First-principles data

| compound | system | theory | remark | a_iso (73Ge, atom with the most spin, q = -1) [MHz] |
|---|---|---|---|---|
| Si-site vacancy close to the SiO2/Si0.5Ge0.5(001) interface with relaxed Si0.5Ge0.5 | d_int = 4.9 Å in Si0.5Ge0.5 (interface #2), 1NN shell: 2 Ge, 2 Si | DFT-HSE06 | one site in one model; this method missed its lab check | -167.2 |
| O interstitial close to the Ge(001)/HfO2 interface | 1.1 Å into the Ge from interface 1, the upper (001) face of Ge against HfO2, bonded to 2 Ge at charge +2, bonded to 1 Ge + 1 Hf at charge -2 | DFT-HSE06 | one site in one model; its rebonding leaves an atom further out short of a bond; its depth differs with its charge; this method missed its lab check | -115.6 |